Compound; Symmetry; Functional; Mixing enthalpy with respect to P63mc BP and P63mc BSb [meV/atom]
B3PSb2; Cmc21, No. 36; RPA@r²SCAN; 42.97